crystal	theory	remark	activation energy from the adsorbed reactant [eV]
elementary step cyclo[CCHCH₂CHCHCHCHCH]* → cyclo[CCCH₂CHCHCHCHCH]* + H* on the Cu(111) surface	rev-vdW-DF2	this method missed its lab check	1.10